First-principles data

Q: What does HSE06+D3 give for a two-dimensional structure of rhombohedral YHBrI (space group R3m, #160) (3-layer)?
A: The calculated smallest direct gap is 4.056 eV.

Q: What does HSE12 give for oxygen-site selenium (Se(O)) in a sheet of LaOAt (substituted fraction x = 1/8)?
A: The ionization energy is 6.64 eV.